Computed values

The reaction Hf(NMe2)4 → C8H23HfN4* + H* (by C-H scission, on the surface's metal atoms; Hf(NMe2)4 = tetrakis(dimethylamido)hafnium) at a full inhibitor layer of aniline (bound by aniline → C6H6N* + ½ H2; 4.0 per nm²) on Ru(0001)-(2×2)-O (0.25 ML, hcp sites) (1.76 nm² supercell) was studied in rev-vdW-DF2//r2SCAN+rVV10 (remark: not checked against measurements), where its TS energy relative to separated reactants equals 1.08 eV, its activation barrier from the adsorbed state equals 1.69 eV and its ΔE‡ shift of the TS level by the inhibitor (inhibited − uninhibited, best site on each) equals 3.00 eV.
The reaction [C3H7O]* + MoO2Cl2 → Cl* + [C3H7O]MoO2Cl at a full inhibitor layer of isopropanol (bound by iPrOH → C3H7O* + ½ H2; 5.0 per nm²), less one molecule per cell, on bare TiN(100) surface (1.78 nm² supercell) was studied in r2SCAN+rVV10 (remark: not checked against measurements), where its TS energy relative to separated reactants equals -1.38 eV, its activation barrier from the adsorbed state equals 0.64 eV and its reaction energy to the fully separated products, referenced to the separated reactants equals -0.04 eV.
Within r2SCAN+rVV10, the reaction O-H* + Hf(NMe2)4 → O-Hf(NMe2)3* + HNMe2 (Hf(NMe2)4 = tetrakis(dimethylamido)hafnium) at a full inhibitor layer of butylphosphonic acid (bound by BuPO3H2 + OH* → PC4H10O3* + H2O; 1.4 per nm²) on amorphous WO3 with 4.1 OH per nm² (a model of tungsten's native oxide) (1.46 nm² cell) (remark: not checked against measurements; a higher saddle may lie on the way; an unconfirmed saddle; may be too low, as electrons probably enter the slab's coarsely sampled conduction band; one patch of a glass that a learned potential made) is found to have a TS energy relative to separated reactants of -0.79 eV and a ΔE‡ shift of the TS level by the inhibitor (inhibited − uninhibited, best site on each) of 0.61 eV.
Within rev-vdW-DF2//r2SCAN+rVV10, the reaction [C5H14NSi]* + Al(iBu)3 → iBu* + [C5H14NSi]Al(iBu)2* (Al(iBu)3 = triisobutylaluminium) at a full inhibitor layer of (dimethylamino)trimethylsilane (bound by SiMe3(NMe2) → SiC5H14N* + ½ H2; 2.0 per nm²) on clean (110) surface of tungsten (1.48 nm² supercell) (remark: not checked against measurements) is found to have a TS energy relative to separated reactants of 2.05 eV, an activation barrier from the adsorbed state of 2.78 eV and a reaction energy with the products still adsorbed, referenced to the separated reactants of 0.76 eV.
The reaction O-H* + MoO2Cl2 → O-MoO2Cl* + HCl at a full inhibitor layer of bis(dimethylamino)dimethylsilane (bound by SiMe2(NMe2)2 + H* → SiC4H12N* + C2H7N; 2.0 per nm²), less one molecule per cell, on native oxide of molybdenum, modeled as amorphous MoO3 with 4.1 OH per nm² (1.46 nm² supercell) was studied in rev-vdW-DF2//r2SCAN+rVV10 (remark: not checked against measurements; one patch of a glass that a learned potential made), where its TS energy relative to separated reactants equals -0.20 eV, its activation barrier from the adsorbed state equals 0.37 eV, its ΔE‡ shift of the TS level by the inhibitor (inhibited − uninhibited, best site on each) equals -0.37 eV, its reaction energy with the products still adsorbed, referenced to the separated reactants equals -0.56 eV and its reaction energy to the fully separated products, referenced to the separated reactants equals -0.30 eV.
Within r2SCAN+rVV10, the reaction O-[C4H12NSi]* + MoO2Cl2 → O-MoOCl2(O[C4H12NSi])* at a full inhibitor layer of bis(dimethylamino)dimethylsilane (bound by SiMe2(NMe2)2 + H* → SiC4H12N* + C2H7N; 1.7 per nm²) on amorphous HfO2 film surface with an areal OH density of 6.7/nm² (1.19 nm² supercell) (remark: not checked against measurements; an unconfirmed saddle; one patch of a glass that a learned potential made) is found to have a TS energy relative to separated reactants of 0.78 eV and an activation barrier from the adsorbed state of 2.46 eV.
Within r2SCAN+rVV10, the reaction N-H* + Hf(NMe2)4 → N-Hf(NMe2)3* + HNMe2 (Hf(NMe2)4 = tetrakis(dimethylamido)hafnium) at a full inhibitor layer of octylphosphonic acid (bound by OctPO3H2 + NH2* → PC8H18O3* + NH3; 4.3 per nm²) on amorphous Si3N4 with 4.3 NH2 and 4.3 NH per nm² (1.16 nm² cell) (remark: not checked against measurements; from a constrained structure, not a true saddle; its edge-sharing tetrahedra may be unusually reactive; one patch of a glass that a learned potential made; other bonds change too; the slab has a lower form) is found to have a TS energy relative to separated reactants of 11.70 eV, an activation barrier from the adsorbed state of 12.32 eV and a ΔE‡ shift of the TS level by the inhibitor (inhibited − uninhibited, best site on each) of 12.61 eV.
Within HSE06-D3(BJ)//r2SCAN+rVV10, the reaction O-H* + RuCpEt(CO)2 → O-Ru(C5H5)(CO)2* + C2H6 (RuCpEt(CO)2 = dicarbonyl(cyclopentadienyl)(ethyl)ruthenium) at a full inhibitor layer of bis(dimethylamino)dimethylsilane (bound by SiMe2(NMe2)2 + H* → SiC4H12N* + C2H7N; 2.1 per nm²) on amorphous SiO2 with 4.1 OH per nm² (1.45 nm² cell) (remark: not checked against measurements; a structure isn't fully relaxed; from a constrained structure, not a true saddle; one patch of a glass that a learned potential made; the slab has a lower form) is found to have a TS energy relative to separated reactants of 3.11 eV, an activation barrier from the adsorbed state of 3.92 eV and a ΔE‡ shift of the TS level by the inhibitor (inhibited − uninhibited, best site on each) of 3.05 eV.
Within r2SCAN+rVV10, the reaction O-H* + Hf(NMe2)4 → O-Hf(NMe2)3* + HNMe2 (Hf(NMe2)4 = tetrakis(dimethylamido)hafnium) at a full inhibitor layer of (dimethylamino)trimethylsilane (bound by SiMe3(NMe2) + H* → SiC3H9* + C2H7N; 3.3 per nm²), less one molecule per cell, on Si0.5Ge0.5(100) with Si–Ge dimers each carrying OH on the Si and H on the Ge, the OH alternating sides along the row (1.22 nm² supercell) (remark: not checked against measurements; from a constrained structure, not a true saddle; one random arrangement of the alloy) is found to have a TS energy relative to separated reactants of -0.64 eV and an activation barrier from the adsorbed state of 0.15 eV.
Within HSE06-D3(BJ)//r2SCAN+rVV10, the reaction [C6H6N]* + InMe3 → Me* + [C6H6N]InMe2 (InMe3 = trimethylindium) at a full inhibitor layer of aniline (bound by aniline + OH* → C6H6N* + H2O; 4.5 per nm²) on amorphous Al2O3 with 7.2 OH per nm² (1.11 nm² cell) (remark: not checked against measurements; one patch of a glass that a learned potential made; the slab has a lower form) is found to have a TS energy relative to separated reactants of 1.64 eV, an activation barrier from the adsorbed state of 2.18 eV, a reaction energy with the products still adsorbed, referenced to the separated reactants of 1.49 eV and a reaction energy to the fully separated products, referenced to the separated reactants of 2.13 eV.
Within RPBE//r2SCAN+rVV10, the reaction MoCl5 → MoCl4* + Cl* on distorted bare cubic TaN(100) surface (1.54 nm² supercell) (remark: r2SCAN+rVV10 missed its lab check on barriers; a structure isn't fully relaxed; from a constrained structure, not a true saddle; its electronic state is in doubt; the ideal slab's distortion is peculiar to this cell) is found to have a TS energy relative to separated reactants of -4.52 eV.
The reaction MoCl5 → MoCl4* + Cl* at a full inhibitor layer of aniline (bound by aniline → C6H6N* + ½ H2; 2.4 per nm²), less one molecule per cell, on clean (110) surface of tantalum (1.23 nm² supercell) was studied in optB88-vdW//r2SCAN+rVV10 (remark: not checked against measurements; its electronic state is in doubt), where its TS energy relative to separated reactants equals -6.26 eV, its activation barrier from the adsorbed state equals 0.35 eV and its reaction energy with the products still adsorbed, referenced to the separated reactants equals -6.40 eV.
The reaction [C4H9S]* + AlCl3 → Cl* + [C4H9S]AlCl2 at a full inhibitor layer of butanethiol (bound by BuSH → C4H9S* + ½ H2; 5.9 per nm²) on clean (110) surface of molybdenum (1.54 nm² supercell) was studied in rev-vdW-DF2//r2SCAN+rVV10 (remark: not checked against measurements; from a constrained structure, not a true saddle; the products lie above the transition state; the top may be a constrained point on the way into the layer), where its TS energy relative to separated reactants equals 1.89 eV.
Within HSE06-D3(BJ)//r2SCAN+rVV10, the reaction MoOCl4 → MoCl4* + O* on Si(100)-(2×1), with one NH2 and one H on each dimer, and every NH2 on the same side of the row (1.18 nm² cell) (remark: r2SCAN+rVV10 missed its lab check on barriers) is found to have a TS energy relative to separated reactants of -0.84 eV.
The reaction [C6H6N]* + Si(NCO)4 → NCO* + [C6H6N]Si(NCO)3 at a full inhibitor layer of aniline (bound by aniline → C6H6N* + ½ H2; 5.4 per nm²) on clean (111) surface of copper (1.48 nm² supercell) was studied in r2SCAN+rVV10 (remark: not checked against measurements; a higher saddle may lie on the way; a surface atom is drawn up, over an unknown barrier; an unconfirmed saddle), where its TS energy relative to separated reactants equals 1.75 eV and its activation barrier from the adsorbed state equals 2.20 eV.